- magnesium tin niobium oxide Mg₂SnNb₂O₈ [C2/c, monoclinic]: r2SCAN meta-GGA O 2p orbital occupancy per atom 5.0, barycentre of the filled part of the O 2p band referenced to the valence band edge Ev -3.58 eV
- Sr-Pd-Ag compound Sr₆PdAg₂ [P2₁/c, monoclinic]: r2SCAN meta-GGA Pd 4d orbital occupancy per atom 9.7, palladium 4d band centre (filled states only, Fermi level at zero) -3.11 eV, Ag 4d orbital occupancy per atom 9.9, silver 4d band centre (filled states only, Fermi level at zero) -4.94 eV
- tantalum rhodium selenide TaRhSe₄ [Pmn2₁, orthorhombic]: r2SCAN+rVV10 Rh 4d orbital occupancy per atom 7.9, barycentre of the filled part of the Rh 4d band referenced to the valence band edge Ev -3.18 eV, Ta 5d orbital occupancy per atom 3.7, Se 4p orbital occupancy per atom 4.3, barycentre of the filled part of the Se 4p band referenced to the valence band edge Ev -3.30 eV
- Ca-La-Sn compound CaLa₂Sn₂ [P4/mbm, tetragonal]: r2SCAN meta-GGA La 5d orbital occupancy per atom 2.2, lanthanum 5d band centre (filled states only, Fermi level at zero) -1.46 eV, La 4f orbital occupancy per atom 0.1, lanthanum 4f band centre (filled states only, Fermi level at zero) -1.16 eV, Sn 5s orbital occupancy per atom 1.4, tin 5s band centre (filled states only, Fermi level at zero) -7.17 eV
- Rb2Na3InO4 [Pnnm]: r2SCAN meta-GGA O 2p orbital occupancy per atom 5.2, barycentre of the filled part of the O 2p band referenced to the valence band edge Ev -0.72 eV
- InSbS₃ [Pnma, orthorhombic]: r2SCAN+rVV10 S 3p orbital occupancy per atom 4.6, barycentre of the filled part of the S 3p band referenced to the valence band edge Ev -2.28 eV
- Ni₄GeVO₈ [I4̄m2, tetragonal]: r2SCAN+U V 3d orbital occupancy per atom 3.0, barycentre of the filled part of the V 3d band referenced to the valence band edge Ev -3.85 eV, O 2p orbital occupancy per atom 5.1, barycentre of the filled part of the O 2p band referenced to the valence band edge Ev -4.69 eV
- C₆H₇NO₃ [P2₁/m, monoclinic]: r2SCAN+rVV10 C 2p orbital occupancy per atom 2.6, barycentre of the filled part of the C 2p band referenced to the valence band edge Ev -4.47 eV, H 1s orbital occupancy per atom 0.7, barycentre of the filled part of the H 1s band referenced to the valence band edge Ev -4.55 eV, O 2p orbital occupancy per atom 4.2, barycentre of the filled part of the O 2p band referenced to the valence band edge Ev -3.86 eV
- KTlSnF6 [P-31c]: r2SCAN meta-GGA Sn 5s orbital occupancy per atom 0.5, barycentre of the filled part of the Sn 5s band referenced to the valence band edge Ev -6.29 eV, Sn 5p orbital occupancy per atom 0.7, barycentre of the filled part of the Sn 5p band referenced to the valence band edge Ev -3.94 eV, F 2p orbital occupancy per atom 5.6, barycentre of the filled part of the F 2p band referenced to the valence band edge Ev -2.49 eV
- Na₆IF₁₂ [R3̄, rhombohedral]: r2SCAN meta-GGA I 5p orbital occupancy per atom 1.6, iodine 5p band centre (filled states only, Fermi level at zero) -8.07 eV, F 2p orbital occupancy per atom 5.6, fluorine 2p band centre (filled states only, Fermi level at zero) -2.31 eV
- K2BiSi3O9 [R3]: r2SCAN meta-GGA Si 3p orbital occupancy per atom 0.9, barycentre of the filled part of the Si 3p band referenced to the valence band edge Ev -5.30 eV, O 2p orbital occupancy per atom 5.1, barycentre of the filled part of the O 2p band referenced to the valence band edge Ev -3.56 eV
- Ba-Au-In compound BaAu₃In₂ [Cmcm, orthorhombic]: r2SCAN meta-GGA In 5p orbital occupancy per atom 2.5, indium 5p band centre (filled states only, Fermi level at zero) -3.31 eV
- barium palladium niobium oxide Ba₂PdNbO₆ [Fm3̄m, cubic]: r2SCAN meta-GGA O 2p orbital occupancy per atom 5.0, oxygen 2p band centre (filled states only, Fermi level at zero) -3.57 eV
- Cu₃Mn(PO₄)₄ [Pm, monoclinic]: r2SCAN+U O 2p orbital occupancy per atom 5.0, barycentre of the filled part of the O 2p band referenced to the valence band edge Ev -3.18 eV
- Sc-Pd-Au compound Sc₃PdAu₂ [P4/mmm, tetragonal]: r2SCAN meta-GGA Sc 3d orbital occupancy per atom 1.8, scandium 3d band centre (filled states only, Fermi level at zero) -2.42 eV, Pd 4d orbital occupancy per atom 9.3, palladium 4d band centre (filled states only, Fermi level at zero) -3.62 eV, Au 5d orbital occupancy per atom 9.6, gold 5d band centre (filled states only, Fermi level at zero) -5.25 eV
- Zr4Ni2In5 [P2/m]: r2SCAN meta-GGA Zr 4d orbital occupancy per atom 3.1, zirconium 4d band centre (filled states only, Fermi level at zero) -2.19 eV, Ni 3d orbital occupancy per atom 8.8, nickel 3d band centre (filled states only, Fermi level at zero) -2.58 eV, In 5s orbital occupancy per atom 1.1, indium 5s band centre (filled states only, Fermi level at zero) -6.03 eV
- Sc-Mg-Pd-Al compound Sc₄MgPdAl₂ [R3̄m, rhombohedral]: r2SCAN meta-GGA Sc 3d orbital occupancy per atom 1.9, scandium 3d band centre (filled states only, Fermi level at zero) -1.73 eV, Pd 4d orbital occupancy per atom 9.3, palladium 4d band centre (filled states only, Fermi level at zero) -3.54 eV, Al 3p orbital occupancy per atom 2.9, aluminum 3p band centre (filled states only, Fermi level at zero) -2.16 eV
- Y3Mg2Ir2PtZn [Amm2]: r2SCAN meta-GGA Y 4d orbital occupancy per atom 2.2, yttrium 4d band centre (filled states only, Fermi level at zero) -2.63 eV, Ir 5d orbital occupancy per atom 8.3, iridium 5d band centre (filled states only, Fermi level at zero) -2.44 eV, Pt 5d orbital occupancy per atom 9.3, platinum 5d band centre (filled states only, Fermi level at zero) -3.58 eV
- TlBSe₃ [Cc, monoclinic]: r2SCAN meta-GGA Tl 6s orbital occupancy per atom 1.9, barycentre of the filled part of the Tl 6s band referenced to the valence band edge Ev -4.90 eV, Tl 6p orbital occupancy per atom 0.9, B 2p orbital occupancy per atom 2.4, Se 4p orbital occupancy per atom 4.2, barycentre of the filled part of the Se 4p band referenced to the valence band edge Ev -3.14 eV
- copper gallium titanium selenide CuGaTiSe₃ [Cmcm, orthorhombic]: r2SCAN meta-GGA Ga 4s orbital occupancy per atom 1.8, gallium 4s band centre (filled states only, Fermi level at zero) -4.49 eV, Ga 4p orbital occupancy per atom 1.1, Cu 3d orbital occupancy per atom 9.6, copper 3d band centre (filled states only, Fermi level at zero) -3.09 eV, Ti 3d orbital occupancy per atom 2.7
- PdPt14Sn [Amm2]: r2SCAN meta-GGA Pd 4d orbital occupancy per atom 9.3, palladium 4d band centre (filled states only, Fermi level at zero) -2.95 eV, Pt 5d orbital occupancy per atom 9.0, platinum 5d band centre (filled states only, Fermi level at zero) -3.30 eV, Sn 5s orbital occupancy per atom 1.3, tin 5s band centre (filled states only, Fermi level at zero) -8.74 eV
- Y-Fe-Al compound Y₂Fe₂Al [Immm, orthorhombic]: r2SCAN meta-GGA Y 4d orbital occupancy per atom 2.2, yttrium 4d band centre (filled states only, Fermi level at zero) -1.86 eV, Fe 3d orbital occupancy per atom 6.8, iron 3d band centre (filled states only, Fermi level at zero) -2.31 eV, Al 3p orbital occupancy per atom 2.5, aluminum 3p band centre (filled states only, Fermi level at zero) -2.46 eV
- C₈H₈O₂S₂ [P1̄, triclinic]: r2SCAN+rVV10 C 2p orbital occupancy per atom 2.7, barycentre of the filled part of the C 2p band referenced to the valence band edge Ev -5.24 eV, H 1s orbital occupancy per atom 0.6, barycentre of the filled part of the H 1s band referenced to the valence band edge Ev -5.46 eV, O 2p orbital occupancy per atom 4.6, barycentre of the filled part of the O 2p band referenced to the valence band edge Ev -3.52 eV
- Pa₂O₂SeS₂ [R3̄m, rhombohedral]: r2SCAN+rVV10 Pa 6d orbital occupancy per atom 2.0, barycentre of the filled part of the Pa 6d band referenced to the valence band edge Ev -4.24 eV, Pa 5f orbital occupancy per atom 1.6, barycentre of the filled part of the Pa 5f band referenced to the valence band edge Ev -2.63 eV, O 2p orbital occupancy per atom 4.5, barycentre of the filled part of the O 2p band referenced to the valence band edge Ev -4.82 eV